{"formula": "Mn2Fe4CoNi2Pd3", "sg": "Pmm2", "xc": "DFT (r2SCAN)", "remark": "doubtful: it relaxed to a cell whose proportions differ from the given one's by over 8%", "near-Fermi-level density of states (DOS, window half-width ≈ 0.4 eV) [states/eV per atom]": 0.591, "spin polarization near the Fermi level [%]": -54.24, "largest atomic spin magnetic moment [μ_B]": 3.993}
{"formula": "CuAl7", "sg": "Fm-3m", "case": "Ag substituting for Cu, 12.5% Ag", "xc": "hybrid DFT (HSE06)", "remark": "doubtful: the k-mesh, or the interpolation on it, may be too coarse", "near-Fermi-level density of states (DOS, window half-width ≈ 0.4 eV) [states/eV per atom]": 0.308}